{"compound": "hexagonal Ba₉Te₂SeC₉", "space_group": "P6̄2m", "method": "PBEsol+D3(BJ)", "remark": "doubtful: it includes the strain energy of another functional's geometry", "E_form [eV/atom]": -0.4}